With LDA, we obtain for Ba2SnGe5 [Amm2, no. 38] a density of states N(E) averaged over approximately E_F ± 0.4 eV of 0.340 states/eV per atom and a mixing energy relative to BaSn3 and BaGe3 in the P63/mmc structure of 22.51 meV/atom.

With r2SCAN, we obtain for a neutral S vacancy in a sheet of TiS2 (48-atom cell) an electron work function of 5.60 eV.

With MS2, we obtain for a neutral S monovacancy (site 3 of 6) in Cd5HgS6 [Pm, no. 6] (24-atom supercell, elemental reference states) (remark: doubtful: it includes the strain energy of another functional's geometry) a formation energy E_f of 1.69 eV.

Calculations on Sc3Ga2N5 [C2/m] with SevenNet-0 (machine-learned potential) yield a lowest optical phonon frequency at Γ (imaginary shown as negative) of 149.9 cm^-1.

Calculations on the (11-20) surface of B2AsSb [P3m1] (7.1 Å film) with PBE yield an average distance from each atom to its closest neighbor of 2.082 Å, a vertical distance between the film's topmost and bottommost nuclei of 5.944 Å and a minimum distance between any two atoms of 1.988 Å.

With PBE, we obtain for Si substituting for Sb in pyrargyrite (Ag3SbS3) [R3c] (1 in 4) an a of 10.89 Å, a unit-cell parameter c of 9.616 Å, a mean dopant–neighbour distance over the 3 closest atoms of 2.175 Å and a relative change in volume per atom of -0.675 %.

With optB88-vdW, we obtain for P substituting for N (site 1 of 4) in Ga2InN3 [R3] (1 in 12) (remark: doubtful: it includes the strain energy of another functional's geometry) a substitution energy of 1.15 eV.

With PET-OMat-S+D3(BJ) (machine-learned potential), we obtain for MgCd3Hg2Zn2Te8 [C2, no. 5] a formation energy of -0.34 eV/atom.

Calculations on a (100)-oriented surface of Ga3P2As [I-4m2, no. 119] (film thickness 7.7 Å) with LDA yield a surface formation energy of 0.91 J/m^2.

Calculations on a (100)-oriented surface of Bi2Se3 [Pnma, no. 62] (film thickness 11.7 Å) with MS2 (remark: doubtful: it includes the strain energy of another functional's geometry) yield a surface formation energy of 0.11 J/m^2.

With PBEsol, we obtain for a neutral Nb monovacancy in TiNbCN [P4/mmm, no. 123] (32-atom supercell, elemental reference states) a formation energy E_f of 4.91 eV.

With revTPSS, we obtain for Ta2Nb5WC2N6 [I4mm, no. 107] (remark: doubtful: it includes the strain energy of another functional's geometry) a formation energy of -0.81 eV/atom.

With PBE+D3(BJ), we obtain for a two-dimensional crystal of monoclinic GaTe [C2/m, no. 12] (thickness of 2 layers) an electron band mass of 0.25 m0.

With PBEsol, we obtain for a (010)-oriented surface of Sb4SeTe5 [C2/m, no. 12] (film thickness 8.5 Å) a CBM depth below vacuum of 4.17 eV.

With PBE, we obtain for a (100)-oriented surface of NbMoAs2 [Imm2, no. 44] (film thickness 5.0 Å) a density of states N(E) averaged over approximately E_F ± 0.2 eV of 0.442 states/eV per atom.

Calculations on a (11-20)-oriented surface of InGaAl2P4 [R3m, no. 160] (film thickness 7.9 Å) with PBEsol yield an average distance from each atom to its closest neighbor of 2.359 Å, a vertical distance between the film's topmost and bottommost nuclei of 6.794 Å and a minimum distance between any two atoms of 2.316 Å.